## VBr<sub>3</sub> (vanadium(III) bromide) [#12], ferromagnetic
sX-LDA results
highest spin magnetic moment among all atomic sites: 2.070 μB

## Co<sub>5</sub>Ru [#65]
DFT-r2SCAN results
formation energy: 0.06 eV/atom

## cubic titanium trialuminide, [110] axis strained uniaxially by -3%
revTPSS results
density of states within about 0.2 eV of the Fermi energy: 0.574 states/eV per atom
mean magnitude of the group velocity on the Fermi surface: 5.142 10⁵ m/s
strain energy: 10.39 meV per atom
axial stress under uniaxial loading (tensile positive): -7.057 GPa

## Mo<sub>2</sub>S<sub>2</sub>SeTe, two-dimensional structure
r²SCAN+rVV10 results
remark: doubtful
CBM depth below vacuum: 4.37 eV